Computed values

[DFT (r2SCAN)] Sc2MnO4 (Fd-3m): net magnetization = 0.00 μB per atom
[DFT (r2SCAN)] Cu6Ca2P5 (I4/mmm): net magnetization = 0.00 μB per atom
[DFT (r2SCAN)] Y5BeS4 (I4/m): net magnetization = 0.00 μB per atom
[DFT (r2SCAN)] CsSbS2 (P21/c): net magnetization = 0.00 μB per atom
[DFT (r2SCAN)] trirutile Cr2TeO6: net magnetization = 0.00 μB per atom
[HSE06+D3] (CH3NH3)2ZnBr4 (Cmce): net magnetization = 0.00 μB per atom
[hybrid DFT (HSE06)] LaSiBO5 (P31): net magnetization = 0.00 μB per atom
[DFT (r2SCAN)] TiSc2N3 (C2/m): net magnetization = 0.00 μB per atom